Simulation summary

[PBEsol] Sn2Si7C [R3m]: density of states within about 0.2 eV of the Fermi level = 0.119 states/eV per atom
[r2SCAN] AgSbTe₂ [Amm2, No. 38]: density of states within about 0.2 eV of the Fermi level = 0.363 states/eV per atom, mean Fermi velocity = 6.161 10⁵ m/s, energy relative to the Cmmm structure = -0.69 meV/atom
[PBEsol] ordered Sn₂NTe₀.₅Se₀.₅ [P-6m2, No. 187] (remark: doubtful): density of states within about 0.2 eV of the Fermi level = 0.403 states/eV per atom
[HISS] BiIn₄S₃ [I4/mmm, No. 139]: density of states within about 0.2 eV of the Fermi level = 0.296 states/eV per atom
[PBEsol+SOC] La2AsTe [P63/mmc]: density of states within about 0.2 eV of the Fermi level = 0.528 states/eV per atom
[optB88-vdW] In₄NiPd₅ [C2/m, No. 12], lattice parameters set to NiAu₅In₄ values (remark: doubtful): density of states within about 0.2 eV of the Fermi level = 0.446 states/eV per atom
[HSE06+D3(BJ)] Nb2WSe6 [C2/m] (remark: doubtful): density of states within about 0.2 eV of the Fermi level = 0.188 states/eV per atom
[PBEsol] InRh₄Sc₂Zn [R-3m, No. 166]: density of states within about 0.2 eV of the Fermi level = 0.341 states/eV per atom, shear modulus (Hill average) = 73.43 GPa, Young's modulus (Hill average) = 192.6 GPa, elastic constant C11 = 276.8 GPa, elastic constant C12 = 122.9 GPa, elastic constant C13 = 112.5 GPa